saddle point for the gas-phase RuO(NH2)2F2 + NH3 → RuO(NH2)3F + HF protonolysis reaction, singlet pathway
functional: ωB97X-V
Ru-F distance (breaking bond): 2.46 Å
Ru-F Mayer bond order (breaking bond): 0.29
H-N distance (breaking bond): 1.19 Å
H-N Mayer bond order (breaking bond): 0.59
Ru-N distance (forming bond): 2.05 Å
Ru-N Mayer bond order (forming bond): 0.73